According to DFT (r2SCAN), LiTaOsGe (F-43m) has a hole conductivity effective mass (directional harmonic mean) of 0.473 m₀.